Computed values

## Ga1 Li1 O4 Si1 (#20)
HSE06 results
calculated band gap: 6.13 eV

## yttrium oxybromide (#129)
PBE results
calculated band gap: 4.62 eV

## AgBi2O2I3 (I4/mmm)
HSE06 results
calculated band gap: 0.00 eV

## B2 Na1 O4 Rb1 (#11)
r2SCAN+rVV10 results
calculated band gap: 4.41 eV